Simulation summary

* lithium fluoride (LiF) [Fm3̄m], tensile axis ∥ [100], all other σ_ij = 0: r²SCAN (remark: past the first instability in r2SCAN) smallest lithium–fluorine separation at maximum stress between atoms that were neighbours at zero strain 1.93 Å, largest separation of initially neighbouring lithium and fluorine atoms at the highest stress reached 2.34 Å